Computed values

Task: estimate the r2SCAN meta-GGA result for FePt2Ni (space group No. 156).
Answer: density of states within about 0.2 eV of the Fermi energy 0.933 states/eV per atom, ⟨v_F⟩ 3.630 10⁵ m/s, spin polarization P close to the Fermi level -59.27 % and maximum local spin moment 3.095 μ_B

Task: estimate the GFN1-xTB (tight binding) result for GeSi5C2 (space group No. 160) (remark: doubtful: it relaxed to a cell whose proportions differ from the given one's by over 8%).
Answer: density of states within about 0.2 eV of the Fermi energy 0.086 states/eV per atom

Q: What does r2SCAN meta-GGA give for PbSn (space group No. 194)?
A: The density of states within about 0.2 eV of the Fermi energy is 0.504 states/eV per atom and the ⟨v_F⟩ is 10.44 10⁵ m/s.

Task: estimate the DFT (PBEsol) result for ScTiIr4 (space group No. 216).
Answer: density of states within about 0.2 eV of the Fermi energy 0.812 states/eV per atom

Task: estimate the revTPSS result for rhombohedral antimony (space group No. 166) (at 4.5 gigapascals) (remark: doubtful).
Answer: density of states within about 0.2 eV of the Fermi energy 0.160 states/eV per atom

Task: estimate the rSCAN result for Mn6InSnC2 (space group P4/mmm).
Answer: density of states within about 0.2 eV of the Fermi energy 0.663 states/eV per atom, spin polarization P close to the Fermi level -40.26 % and maximum local spin moment 2.898 μ_B

Q: What does WC give for BaSn (space group No. 63)?
A: The density of states within about 0.2 eV of the Fermi energy is 0.407 states/eV per atom.

Task: estimate the DFT (PBEsol) result for Sn4S2SeTe (space group Pmmm) (on the lattice of Pb4S2SeTe) (remark: doubtful).
Answer: density of states within about 0.2 eV of the Fermi energy 0.039 states/eV per atom

Task: estimate the SCAN result for AlB2-type niobium diboride (space group No. 191) (under uniaxial strain of +0.5% in the [1-100] direction).
Answer: density of states within about 0.2 eV of the Fermi energy 0.332 states/eV per atom, ⟨v_F⟩ 8.392 10⁵ m/s, E_strained − E_unstrained 0.414 meV atom⁻¹ and uniaxial tensile stress (negative in compression) 2.708 GPa

Q: What does TPSS give for TiIrO4 (space group No. 65) (under uniaxial strain of +1% in the [001] direction)?
A: The density of states within about 0.2 eV of the Fermi energy is 0.370 states/eV per atom.

Q: What does optB88-vdW give for TiPd2Zn (space group Fm-3m)?
A: The density of states within about 0.2 eV of the Fermi energy is 0.787 states/eV per atom and the ⟨v_F⟩ is 3.612 10⁵ m/s.

Q: What does DFT (PBEsol) give for Fe3NiB4 (space group Imm2)?
A: The density of states within about 0.2 eV of the Fermi energy is 0.532 states/eV per atom, the spin polarization P close to the Fermi level is -54.89 % and the maximum local spin moment is 1.345 μ_B.

Q: What does DFT (PBEsol) give for YPtZn (space group No. 107) (sheared by +1.5% between the [001] and [100] axes)?
A: The density of states within about 0.2 eV of the Fermi energy is 0.447 states/eV per atom, the ⟨v_F⟩ is 5.199 10⁵ m/s, the E_strained − E_unstrained is 0.395 meV atom⁻¹ and the stress in shear is 0.463 GPa.

Q: What does DFT (PBE) give for Fe4Co3Pt (space group No. 65) (under uniaxial strain of +1% in the [010] direction)?
A: The density of states within about 0.2 eV of the Fermi energy is 0.993 states/eV per atom, the spin polarization P close to the Fermi level is -69.53 %, the maximum local spin moment is 2.814 μ_B, the E_strained − E_unstrained is 0.277 meV atom⁻¹ and the uniaxial tensile stress (negative in compression) is 0.587 GPa.

Task: estimate the SCAN result for TiTaMo6 (space group No. 123) (uniaxially strained by +3% along [100], zero transverse strain).
Answer: density of states within about 0.2 eV of the Fermi energy 0.564 states/eV per atom

Task: estimate the DFT (PBEsol) result for TiBiFe2O6 (space group No. 146) (uniaxially strained by -2.25% along [0001], zero transverse strain) (remark: not the ground state).
Answer: density of states within about 0.2 eV of the Fermi energy 0.582 states/eV per atom, spin polarization P close to the Fermi level -95.32 %, maximum local spin moment 3.787 μ_B, E_strained − E_unstrained 3.689 meV atom⁻¹ and uniaxial tensile stress (negative in compression) -4.191 GPa

Q: What does DFT (PBEsol) give for HfTa2NbN4 (space group No. 10)?
A: The density of states within about 0.2 eV of the Fermi energy is 0.382 states/eV per atom.

Task: estimate the DFT (PBE) result for AgPt2BiO4 (space group No. 139).
Answer: density of states within about 0.2 eV of the Fermi energy 0.996 states/eV per atom

Q: What does WC give for CuMnP (space group No. 129) (under uniaxial strain of -2.4% in the [100] direction)?
A: The density of states within about 0.2 eV of the Fermi energy is 0.285 states/eV per atom and the maximum local spin moment is 2.940 μ_B.

Task: estimate the GFN1-xTB (tight binding) result for hcp germanium.
Answer: density of states within about 0.2 eV of the Fermi energy 0.435 states/eV per atom, ⟨v_F⟩ 14.42 10⁵ m/s and structural energy difference relative to the Pm-3m form 473.8 meV atom⁻¹

Q: What does DFT (PBEsol) give for wurtzite manganese mononitride?
A: The density of states within about 0.2 eV of the Fermi energy is 0.790 states/eV per atom, the ⟨v_F⟩ is 2.779 10⁵ m/s, the spin polarization P close to the Fermi level is -41.57 % and the maximum local spin moment is 1.081 μ_B.
When MnN (θ, tetragonally distorted rocksalt, I4/mmm) is measured, the ordered moment is 3.3 μB (for Mn, 298 K, neutron powder diffraction).

Task: estimate the rev-vdW-DF2 result for AlBP2 (space group Pmma) (remark: doubtful).
Answer: density of states within about 0.2 eV of the Fermi energy 0.033 states/eV per atom

Q: What does DFT (PBE) give for nickeline (nickel arsenide) (space group No. 194)?
A: The density of states within about 0.2 eV of the Fermi energy is 0.593 states/eV per atom.

Q: What does DFT-LDA give for B5N3Sb2 (space group R3m)?
A: The density of states within about 0.2 eV of the Fermi energy is 0.168 states/eV per atom.

Task: estimate the MS2 result for CuSb2Au (space group Cmmm).
Answer: density of states within about 0.2 eV of the Fermi energy 0.392 states/eV per atom

Q: What does SCAN give for HfWO4 (space group No. 123) (under uniaxial strain of +0.75% in the [001] direction)?
A: The density of states within about 0.2 eV of the Fermi energy is 0.667 states/eV per atom.

Q: What does DFT (PBEsol) give for TiNbSi4 (space group No. 22)?
A: The density of states within about 0.2 eV of the Fermi energy is 0.262 states/eV per atom.

Q: What does DFT (PBEsol) give for epsilon-Ag3Sn ((010) biaxial strain, ε = +1.5%)?
A: The density of states within about 0.2 eV of the Fermi energy is 0.271 states/eV per atom and the mean in-plane stress (negative in compression) is 2.192 GPa.

Q: What does PBE+D3(BJ) give for InSbSeTe2 (space group C2/m)?
A: The density of states within about 0.2 eV of the Fermi energy is 0.271 states/eV per atom.

Task: estimate the DFT (PBEsol) result for Pt2PdNiGe4 (space group No. 6).
Answer: density of states within about 0.2 eV of the Fermi energy 0.289 states/eV per atom

Q: What does DFT (PBEsol) give for PtMn3 (space group Pm-3m) (remark: not the ground state)?
A: The density of states within about 0.2 eV of the Fermi energy is 1.206 states/eV per atom, the spin polarization P close to the Fermi level is 15.64 %, the VRH shear modulus G is 194.0 GPa, the Hill Young's modulus E_H is 476.8 GPa, the elastic stiffness c11 is 471.4 GPa and the elastic stiffness c12 is 204.2 GPa.

Task: estimate the SCAN result for K2AgRuF6 (space group Fm-3m).
Answer: density of states within about 0.2 eV of the Fermi energy 0.758 states/eV per atom, spin polarization P close to the Fermi level -100 % and maximum local spin moment 0.848 μ_B